HSE06 with spin-orbit coupling gives SrBi2Se4 in Pnma a theoretical band gap of 0.87 eV. RPBE predicts that Rh3In5GaTe in Fmm2 (remark: +1.95 eV and +1.51 eV on other faces) has a relative adsorption energy Ead(O) − Ead(CO) at the RPBE level of 2.08 eV.